1. vanadium mononitride (VN) (Fm-3m, cubic): PBE density of states within about 0.2 eV of the Fermi level 0.859 states/eV per atom, mean Fermi velocity 4.234 10⁵ m/s
2. Hg3S2Te (P3m1, trigonal): PET-OMAD-S (machine-learned potential) volume 28.2 Å³/atom
3. magnesium tin nitride (MgSnN2) (R3m, rhombohedral), under 2.5 GPa: SCAN volume 13.8 Å³/atom
4. half-Heusler TiNiSn (F-43m): PBEsol lowest optical phonon at the zone centre (negative if imaginary) 225.9 cm⁻¹